AlNi (space group Pm-3m, no. 221), self-supporting film (orientation (100), thickness 1.29 nm), 9 atomic layers, Al-terminated on both sides, ordered N adlayer of 6.1 atoms/nm² on the top surface by RPBE on rescaled r2SCAN geometries (remark: not checked against measurements) -> nitrogen adsorption energy ΔE_ads per adatom (referenced to ½ N₂, negative if favorable, without zero-point correction) -0.63 eV
AlRh (space group Pm-3m, no. 221), self-supporting film (orientation (110), thickness 1.05 nm), 5-atomic-layer slab, ordered N adsorption on the top side at a coverage of 8 × 10¹⁴ atoms/cm² by r2SCAN (remark: not checked against measurements; magnetic here, unlike the bulk, perhaps spuriously; the adsorbed layer is unstable against desorbing as molecules) -> nitrogen adsorption energy ΔE_ads per adatom (referenced to ½ N₂, negative if favorable, without zero-point correction) 0.62 eV
Ir (space group Fm-3m), free-standing 1.16 nm thick (100) film, 6 atomic layers, with 6.7 N atoms/nm² adsorbed in an ordered layer on the top face by RPBE on rescaled r2SCAN geometries (remark: not checked against measurements) -> nitrogen adsorption energy ΔE_ads per adatom (referenced to ½ N₂, negative if favorable, without zero-point correction) 0.43 eV
MoP (space group P-6m2, no. 187), self-supporting film (orientation (0001), thickness 0.8 nm), 5 atomic layers, Mo-terminated on both sides, ordered N adlayer of 5.5 atoms/nm² on the top surface by RPBE on rescaled r2SCAN geometries (remark: not checked against measurements) -> nitrogen adsorption energy ΔE_ads per adatom (referenced to ½ N₂, negative if favorable, without zero-point correction) -1.79 eV
AlRu (space group Pm-3m, no. 221), self-supporting film (orientation (110), thickness 1.9 nm), 9-atomic-layer slab, ordered N adsorption on the top side at a coverage of 7.9 × 10¹⁴ atoms/cm² by r2SCAN (remark: not checked against measurements; for the clean film: magnetic here, unlike the bulk, perhaps spuriously) -> nitrogen adsorption energy ΔE_ads per adatom (referenced to ½ N₂, negative if favorable, without zero-point correction) -0.16 eV
CoSi₂ (space group Fm-3m, no. 225), self-supporting film (orientation (111), thickness 1.23 nm), 12 atomic layers thick, terminated on each side by Si 0.77 Å above the next Co plane before relaxation, ordered top-side N adsorption at 8.2×10¹⁴ atoms/cm² by RPBE on rescaled r2SCAN geometries (remark: not checked against measurements) -> nitrogen adsorption energy ΔE_ads per adatom (referenced to ½ N₂, negative if favorable, without zero-point correction) 1.49 eV
Ru (space group P6₃/mmc, no. 194), self-supporting film (orientation (0001), thickness 0.64 nm), 3-atomic-layer slab, ordered N adsorption on the top side at a coverage of 7.9 × 10¹⁴ atoms/cm² by r2SCAN (remark: not checked against measurements) -> nitrogen adsorption energy ΔE_ads per adatom (referenced to ½ N₂, negative if favorable, without zero-point correction) -0.43 eV
Rh (space group Fm-3m, no. 225), self-supporting film (orientation (110), thickness 0.67 nm), 5-atomic-layer slab, ordered N adsorption on the top side at a coverage of 9.8 × 10¹⁴ atoms/cm² by RPBE on rescaled r2SCAN geometries (remark: not checked against measurements) -> nitrogen adsorption energy ΔE_ads per adatom (referenced to ½ N₂, negative if favorable, without zero-point correction) 0.30 eV
ScAl₃ (space group Pm-3m, no. 221), self-supporting film (orientation (100), thickness 1.02 nm), 5 atomic layers, Al-terminated on both sides, ordered N adlayer of 6 atoms/nm² on the top surface by r2SCAN (remark: not checked against measurements) -> nitrogen adsorption energy ΔE_ads per adatom (referenced to ½ N₂, negative if favorable, without zero-point correction) -1.20 eV
TiSi₂ (space group Fddd, no. 70), self-supporting film (orientation (001), thickness 1.07 nm), a < b < c, 5 atomic layers thick, ordered N adlayer on the top surface at 5.1 atoms/nm² by PBEsol on rescaled r2SCAN geometries (remark: not checked against measurements) -> nitrogen adsorption energy ΔE_ads per adatom (referenced to ½ N₂, negative if favorable, without zero-point correction) -1.50 eV
Al (space group Fm-3m, no. 225), self-supporting film (orientation (111), thickness 1.15 nm), 5-atomic-layer slab, ordered N adsorption on the top side at a coverage of 7.3 × 10¹⁴ atoms/cm² by PBEsol on rescaled r2SCAN geometries (remark: not checked against measurements) -> nitrogen adsorption energy ΔE_ads per adatom (referenced to ½ N₂, negative if favorable, without zero-point correction) -1.39 eV
Al₂Cu (space group I4/mcm, no. 140), self-supporting film (orientation (110), thickness 0.99 nm), 9-layer slab, Al-terminated on both sides, outermost Al–Al interlayer spacing 1.35 Å before relaxation, ordered N adlayer on the top surface at 4.9 atoms/nm² by r2SCAN (remark: not checked against measurements) -> nitrogen adsorption energy ΔE_ads per adatom (referenced to ½ N₂, negative if favorable, without zero-point correction) -0.92 eV
IrAl (space group Pm-3m), free-standing 1.06 nm thick (110) film, 5 atomic layers, with 7.9 N atoms/nm² adsorbed in an ordered layer on the top face by PBEsol on rescaled r2SCAN geometries (remark: not checked against measurements) -> nitrogen adsorption energy ΔE_ads per adatom (referenced to ½ N₂, negative if favorable, without zero-point correction) 0.51 eV